Calculated properties

compound  case  functional  remark  bond length averaged over the stretching bonds [Å]
α-cristobalite SiO2(101) with 4.9 single silanols per nm²  band of the O-H stretch of OH bonded to Hf (one mode per cell) at the reacting site after the step O-Hf(OMe)3* + H2O → O-Hf(OH)(OMe)2* + MeOH (earlier: Hf(OMe)4 monomer binds at O-H and loses OMe as MeOH), 1.6 nm² cell  PBEsol  the product may have lower forms  0.972